First-principles data

1. K2HgO2 (space group I4/mmm): HSE06 theoretical E<sub>g</sub> (direct) 3.71 eV
2. monoclinic lutetium oxyiodide (space group C2/m, #12): r²SCAN+D4 theoretical E<sub>g</sub> (direct) 3.87 eV
3. tetragonal CuI<sub>2</sub>Tl (space group I4/mcm, #140): HSE06 theoretical E<sub>g</sub> (direct) 1.50 eV
4. rhombohedral CdS<sub>4</sub>Sb<sub>2</sub> (space group R-3m, #166): HSE06 theoretical E<sub>g</sub> (direct) 1.14 eV